Compound; Space group; System; Method; Remark; Result
Nb on N's site in free-standing monolayer h-BN; -; -; dielectric-dependent range-separated hybrid r²SCAN; such values missed their lab check; "(2+/+) level relative to the valence band maximum -0.01 eV; vacuum-referenced (+2/+1) charge transition level -7.85 eV"
Q³ α-cristobalite SiO2(101) surface (4.9 SiOH nm⁻²); -; "band of the C-C stretch of CH bonded to two C and Ru (the lower in wavenumber of 2 such; one mode per cell) at the reacting site before the step O-Ru(C5H5)(CO)2* + H2O → O-Ru(OH)(CO)2* + CpH (earlier: RuCpEt(CO)2 binds at O-H and loses Et as C2H6), cell area 1.6 nm²"; r²SCAN+rVV10; not checked against measurements; infrared band strength per cell for out-of-plane polarisation 0.9 km/mol
CoCl2 (10-14); -; reaction Co* + 2 Cl* + 2 N2H4(g) → Co vacancy + CoCl2(N2H4)2(g) at a top Co atom (originally bonded to 5 Cl), 1.49 nm² surface cell; ωB97M-V//r²SCAN+rVV10; "not checked against measurements; another spin state is close in energy"; overall reaction energy, normalized per atom removed 0.61 eV
bare Pt(111); -; ordered monolayer of the alkyne C6H10 (R-C≡CH → RCC* + ½ H2, R = butyl), 4.28 molecules per nm², 2 per cell; rev-vdW-DF2; "not checked against measurements; includes a rearrangement of the surface"; "energy change per molecule on reaction of the gas with the uncoated surface (negative if energy is released) -1.55 eV; reaction energy per unit area relative to the uncoated surface and gas-phase molecules (negative = favorable) -6.6 eV/nm²"
the reaction HCOOH* → HCOO* + H* on Ru(10-15) precovered with 2.4 Me-amd per nm²; -; 1.69 nm² cell, Me-amd: N,N'-dimethylacetamidinate; rev-vdW-DF2; not checked against measurements; reaction energy relative to isolated adsorbed species, without coadsorbate interactions -1.19 eV
bare Pd(111); -; "Cl atom (in Cl3Ti; bonded to Ti, and to Pd of the surface; one of 3 alike) of the adsorbed product of the step TiCl4 → TiCl3* + Cl*, coverage 0.95 per nm²"; RPBE ΔSCF on r²SCAN+rVV10 geometries; "not checked against measurements; the product may have lower forms"; Cl 2p3/2 BE shift (after adding the work function of the surface without adsorbates, reference: Cl attached to Ti in TiCl4 vapor) -2.67 eV
all-amorphous HfO2-on-SiO2 stack; -; "O atom (bonded to 1 H at 0.99 Å and 2 Hf at 2.19 Å; bonded to the added H; 6.0 Å into the amorphous HfO2 from the other interface) at interstitial H (charge +1; 5.8 Å into the amorphous HfO2 from the interface) in a stack"; r²SCAN ΔSCF on HSE06 geometries; "atoms' shifts narrowly missed their lab check; one small model of the interface"; EB(O 1s, with defect) − EB(O 1s, same atom without defect) 1.32 eV
reaction Al(acac)* → Al* + acac* on Al/Cu-terminated θ-CuAl2(101); -; acac: acetylacetonate; RPBE//rev-vdW-DF2; this method puts whole depositions too far uphill; reaction energy relative to isolated adsorbed species, without coadsorbate interactions -0.15 eV
an extra Rh atom in amorphous Ta2O5; -; charge -1, Fermi level at mid-gap, mean over cells' lowest sites; HSE06 on r²SCAN geometries; "not checked against measurements; a learned potential made the glass"; solution energy relative to a free Rh atom -1.11 eV
columbium (Nb); No. 229; stretched along [111], otherwise unconstrained; r²SCAN; "not checked against measurements; in r2SCAN an instability sets in before the peak"; engineering tensile strain at peak stress 36.4 %
β-Ga2O3; C2/m; C on O's site next to Sn on Ga's site, charge 0, spin 1/2, on the Ga site with 6 O at a mean 2.00 Å and the O site with 3 Ga at a mean 1.87 Å, about Cs symmetry, nucleus: Ga with 6 O at 1.95 to 2.11 Å, 3.36 Å from the atom with the most spin; DD-PBE0 on HSE06 geometries; this charge is never the stable one; "e²qQ/h for ⁶⁹Ga 13.3 MHz; spin-up minus spin-down electron count in the atom's Voronoi cell 0.000 electrons"
O vacancy with added H near the interface of Al2O3 on GaAs(001) terminated by As; -; 1.8 Å into the amorphous Al2O3 from interface 1, the upper (001) face of GaAs terminated in arsenic, against Al2O3; r²SCAN; "one site in one model; the glass itself may hold the carrier; the same calculation in HSE06 missed its lab check"; energy of the +1/-1 transition level relative to the valence-band edge of GaAs 0.09 eV
face-centered cubic gold; -; C_{i} defect, lowest-energy state along the hop path; r²SCAN; the same calculation in PBEsol missed its lab check; diagonal component of the isotropic elastic dipole tensor, P11 = P22 = P33 (positive for lattice expansion) 13.0 eV
Al3Ir; No. 194; free-standing [10-10] NW (diameter 0.56 nm), longitudinal transport at 300 K, one 12-atom Al9Ir3 unit per period; r²SCAN; "not checked against measurements; partly reconstructed from the ideal cut"; "Sharvin conductance at a Fermi-level offset of -0.2 eV 0.997 G₀; Sharvin conductance at a Fermi-level offset of -0.1 eV 0.860 G₀; Sharvin conductance at a Fermi-level offset of +0.1 eV 0.692 G₀; Sharvin conductance at a Fermi-level offset of +0.2 eV 0.453 G₀"
Al(CH3)2Cl adsorbed on Al-terminated RuAl(100) precovered with 6.5 CH3 per nm²; -; 1.07 nm² cell; rev-vdW-DF2; an adsorbed state may be short-lived; "q_ads (Bader) -0.02 e; change in work function due to adsorption 0.56 eV; maximum harmonic vibrational wavenumber of the adsorbate 3006 cm⁻¹"
the gas-phase ligand exchange RuHCl3 + SiH4 → RuH2Cl2 + SiH3Cl; -; -; PBE0-D3(BJ)//ωB97X-D3(BJ); "not checked against measurements; a ground state's spin is unsure"; ΔH of reaction at 298 K -84.9 kJ mol⁻¹